Computed values

Within r2SCAN+rVV10, free-standing rs-MgO(110) (bulk space group Fm-3m, thickness of 10 cation layers) (2×2 supercell, 3 H2O adsorbed on each surface per 50 Å² cell) (remark: not checked against measurements; sensitive to the arrangement of H) is found to have an average cation–OH bond length for OH coordinated to 4 cations on the higher-vacuum-level face of 2.09 Å and an average net Bader charge of OH with 4 cation neighbors at the higher-vacuum-level surface of -0.87 e.